Relaxed structures from a DFT study of an uncharged 180° domain wall in a CuInP2S6-type monolayer of CuSbP2S6; started between two rows of mobile ions

They can include metastable forms, forms that only their symmetry keeps from distorting, and reference structures, such as a clean host or a free molecule. Many lattices were held, and may come from another functional.

A free-standing sheet (4 Cu, 8 P, 24 S and 4 Sb atoms), relaxed in r2SCAN+rVV10:
40
Lattice="5.3762 -3.104 0 21.5049 12.4159 0 0 0 18" pbc="T T F"
S 14.538 8.344 7.018
S 25.259 8.411 7.014
S 21.682 8.185 7.095
S 17.868 8.303 7.102
S 23.247 11.354 7.058
S 5.544 -1.155 7.154
Cu 19.804 9.332 7.436
S 9.04 -0.964 7.5
S 10.636 1.903 7.469
S 15.737 5.051 7.488
S 12.37 5.458 7.452
Cu 3.657 -0.073 7.623
S 7.085 2.151 7.551
S 9.031 5.054 7.592
P 0.092 -0.035 7.704
P 16.144 9.318 7.669
P 5.406 3.095 8.098
P 15.99 3.137 8.051
Sb 17.912 6.144 8.792
Sb 12.481 3.157 8.968
Sb 23.375 9.283 9.032
Sb 7.117 -0.039 9.208
P 21.482 6.23 9.902
P 21.603 12.312 9.949
P 10.75 0.016 10.331
P 16.052 3.167 10.296
Cu 14.237 6.234 10.377
S 19.826 7.211 10.449
S 21.367 10.348 10.408
S 3.918 -2.078 10.548
S 1.881 0.634 10.512
S 16.15 7.347 10.5
S 17.834 10.163 10.531
Cu 8.932 3.193 10.564
S 17.733 4.224 10.846
S 9.009 1.002 10.898
S 12.376 1.142 10.905
S 14.338 4.081 10.942
S 5.334 1.243 10.983
S 10.784 4.352 10.986

A free-standing sheet (4 Cu, 8 P, 24 S and 4 Sb atoms), relaxed in r2SCAN+rVV10:
40
Lattice="5.3762 -3.104 0 21.5049 12.4159 0 0 0 18" pbc="T T F"
S 5.249 -1.169 7.28
S 1.74 -0.858 7.28
S 10.625 1.935 7.28
S 3.764 2.026 7.28
S 7.116 2.246 7.28
S 16.002 5.039 7.28
S 9.14 5.13 7.28
S 12.492 5.35 7.28
S 21.378 8.143 7.28
S 14.516 8.234 7.28
S 17.868 8.454 7.28
S 19.892 11.338 7.28
P 0 0 7.852
P 5.376 3.104 7.852
P 10.752 6.208 7.852
P 16.129 9.312 7.852
Sb 7.168 0 8.751
Sb 12.545 3.104 8.751
Sb 17.921 6.208 8.751
Sb 23.297 9.312 8.751
P 0 0 10.096
P 5.376 3.104 10.096
P 10.752 6.208 10.096
P 16.129 9.312 10.096
Cu 3.584 0 10.357
Cu 8.96 3.104 10.357
Cu 14.337 6.208 10.357
Cu 19.713 9.312 10.357
S 7.029 -2.071 10.72
S 9.031 0.915 10.72
S 12.406 1.033 10.72
S 5.444 1.156 10.72
S 14.408 4.019 10.72
S 17.782 4.137 10.72
S 10.82 4.26 10.72
S 19.784 7.123 10.72
S 23.158 7.241 10.72
S 16.197 7.364 10.72
S 25.16 10.227 10.72
S 21.573 10.468 10.72

A free-standing sheet (4 Cu, 8 P, 24 S and 4 Sb atoms), relaxed in PBEsol:
40
Lattice="5.3349 -3.0801 0 21.3395 12.3203 0 0 0 18" pbc="T T F"
S 14.439 8.287 6.954
S 25.054 8.342 6.977
S 23.101 11.218 6.997
S 5.545 -1.137 7.1
S 21.576 8.144 7.068
S 17.782 8.202 7.082
Cu 19.692 9.254 7.411
S 8.944 -0.986 7.543
S 10.523 1.898 7.505
Cu 3.648 -0.112 7.625
S 7.05 2.121 7.625
S 15.484 5.05 7.561
S 12.311 5.534 7.551
P 16.055 9.236 7.631
P 0.121 -0.045 7.656
S 8.96 4.945 7.685
P 5.348 3.068 8.141
P 15.827 3.136 8.102
Sb 17.771 6.049 8.76
Sb 12.371 3.164 9.012
Sb 23.229 9.215 8.988
Sb 7.022 -0.066 9.24
P 21.322 6.166 9.859
P 21.477 12.195 9.898
P 15.905 3.162 10.344
S 21.142 10.232 10.315
S 3.972 -1.971 10.449
P 10.641 0.042 10.369
S 1.966 0.535 10.439
Cu 14.083 6.183 10.375
S 19.651 7.166 10.375
S 16.014 7.253 10.457
S 17.722 10.062 10.495
Cu 8.839 3.2 10.589
S 8.882 1.021 10.918
S 12.269 1.197 10.932
S 17.582 4.233 10.9
S 5.293 1.247 11.046
S 14.169 4.055 11.003
S 10.703 4.308 11.023

A free-standing sheet (4 Cu, 8 P, 24 S and 4 Sb atoms), relaxed in PBEsol:
40
Lattice="5.3349 -3.0801 0 21.3395 12.3203 0 0 0 18" pbc="T T F"
S 5.144 -1.138 7.292
S 1.778 -0.806 7.292
S 3.748 1.944 7.292
S 10.479 1.942 7.292
S 7.113 2.274 7.292
S 9.083 5.024 7.292
S 15.814 5.023 7.292
S 12.447 5.354 7.292
S 14.418 8.104 7.292
S 21.149 8.103 7.292
S 17.782 8.434 7.292
S 19.753 11.184 7.292
P 0 0 7.836
P 5.335 3.08 7.836
P 10.67 6.16 7.836
P 16.005 9.24 7.836
Sb 7.113 0 8.734
Sb 12.448 3.08 8.734
Sb 17.783 6.16 8.734
Sb 23.118 9.24 8.734
P 0 0 10.077
P 5.335 3.08 10.077
P 10.67 6.16 10.077
P 16.005 9.24 10.077
Cu 3.557 0 10.345
Cu 8.891 3.08 10.345
Cu 14.226 6.16 10.345
Cu 19.561 9.24 10.345
S 6.986 -2.025 10.708
S 8.93 0.902 10.708
S 5.424 1.123 10.708
S 12.321 1.056 10.708
S 14.265 3.982 10.708
S 17.655 4.136 10.708
S 10.758 4.203 10.708
S 19.6 7.062 10.708
S 22.99 7.216 10.708
S 16.093 7.283 10.708
S 24.935 10.142 10.708
S 21.428 10.363 10.708

A free-standing sheet (4 Cu, 8 P, 24 S and 4 Sb atoms), relaxed in LDA:
40
Lattice="5.2715 -3.0435 0 21.0859 12.174 0 0 0 18" pbc="T T F"
S 24.755 8.232 6.9
S 22.854 11.063 6.892
S 5.501 -1.11 7.023
S 21.359 8.033 7.044
S 14.285 8.152 6.964
S 17.622 8.07 7.113
Cu 19.501 9.145 7.411
S 8.829 -0.967 7.536
S 10.392 1.91 7.55
P 0.143 -0.051 7.558
Cu 3.613 -0.114 7.569
P 15.895 9.101 7.627
S 6.986 2.096 7.671
S 15.167 5.016 7.692
S 12.161 5.577 7.663
S 8.849 4.81 7.84
P 5.279 3.043 8.158
P 15.588 3.118 8.208
Sb 17.555 5.923 8.772
Sb 22.989 9.111 8.918
Sb 12.21 3.16 9.082
Sb 6.895 -0.097 9.229
P 21.081 6.093 9.842
P 21.264 12.015 9.791
S 20.826 10.068 10.16
S 4.021 -1.897 10.337
S 2.033 0.425 10.307
S 19.408 7.099 10.33
P 10.477 0.055 10.373
P 15.699 3.142 10.442
Cu 13.91 6.116 10.432
S 15.834 7.162 10.464
S 17.544 9.955 10.451
Cu 8.712 3.2 10.589
S 8.721 1.035 10.887
S 5.189 1.229 11.036
S 12.092 1.21 10.956
S 17.374 4.209 10.977
S 13.969 4.019 11.108
S 10.566 4.25 11.099

A free-standing sheet (4 Cu, 8 P, 24 S and 4 Sb atoms), relaxed in LDA:
40
Lattice="5.2715 -3.0435 0 21.0859 12.174 0 0 0 18" pbc="T T F"
S 5.013 -1.109 7.313
S 1.804 -0.744 7.313
S 3.725 1.853 7.313
S 10.285 1.934 7.313
S 7.076 2.3 7.313
S 8.997 4.896 7.313
S 15.556 4.978 7.313
S 12.347 5.343 7.313
S 14.268 7.94 7.313
S 20.828 8.021 7.313
S 17.619 8.387 7.313
S 19.54 10.983 7.313
P 0 0 7.829
P 5.271 3.043 7.829
P 10.543 6.087 7.829
P 15.814 9.13 7.829
Sb 7.029 0 8.705
Sb 12.3 3.043 8.705
Sb 17.572 6.087 8.705
Sb 22.843 9.13 8.705
P 0 0 10.06
P 5.271 3.043 10.06
P 10.543 6.087 10.06
P 15.814 9.13 10.06
Cu 3.514 0 10.342
Cu 8.786 3.043 10.342
Cu 14.057 6.087 10.342
Cu 19.329 9.13 10.342
S 6.908 -1.977 10.687
S 8.801 0.884 10.687
S 5.377 1.093 10.687
S 12.179 1.066 10.687
S 14.073 3.928 10.687
S 10.648 4.137 10.687
S 17.451 4.11 10.687
S 19.344 6.971 10.687
S 15.92 7.18 10.687
S 22.722 7.153 10.687
S 24.616 10.015 10.687
S 21.191 10.224 10.687
